sodium oxide (Na<sub>2</sub>O<sub>2</sub>) (P-62m), (10-10) face, terminated by Na over 2 O, Na and Na<sub>2</sub>O<sub>2</sub>, from the bulk band edges
functional: HSE06
electron affinity: 0.66 eV

LiReO4 (P-1), (01-1) surface, ending in O over 2 O, from the bulk band edges
functional: HSE06
electron affinity: 3.26 eV

Ba2 F2 Mn2 O1 Se2 (I4/mmm), (101) face, terminated by Ba over F, from the bulk band edges
functional: r2SCAN
electron affinity: 1.06 eV

MgBeSn2P4 (I-4), (112) surface, ending in 2 P (out of 3 P) over MgBeSn2, from the bulk band edges
functional: HSE06
electron affinity: 4.07 eV

O9 Si3 Sn1 Sr1 (P-6c2), (11-20) face, terminated by SiO<sub>2</sub> over O, from the bulk band edges
functional: r2SCAN
electron affinity: 3.65 eV

lanthanum chromium oxide (La<sub>2</sub>CrO<sub>6</sub>) (C2/c), (001) face, terminated by LaO over O, from the bulk band edges
functional: r2SCAN
electron affinity: 3.17 eV

B2 O4 V1 (C2/c), (100) face, terminated by B over O, from the bulk band edges
functional: r2SCAN+U
electron affinity: 1.08 eV

spherocobaltite (CoCO<sub>3</sub>), (10-14) face, terminated by O over CoCO, from the bulk band edges
functional: HSE06
electron affinity: 3.12 eV